Calculated properties

crystal	case	functional	remark	doped-to-undoped conduction band velocity ratio at the filling level for one electron per dopant, corrected for supercell band folding	Bloch spectral weight of the unfolded CB where E$_F$ would lie if each dopant donated one electron [%]	Te contribution to the conduction band at the energy reached by filling it with one electron per dopant [%]	site-projected conduction-band weight (replaced atom, before doping, at the level reached with one electron per dopant) [%]
C2/m β-Ga$_2$O$_3$ with 4.17% Te-for-Ga substitution (1.6×10²¹ dopants per cm³)	neutral dopant in a periodic supercell, site coordinated by 6 O, undoped r2SCAN lattice parameters, C$_s$ site symmetry, without SOC	TASK on r2SCAN geometries	not checked against measurements; another form is close in energy, and other methods may prefer it	0.85	80	8.0	2.1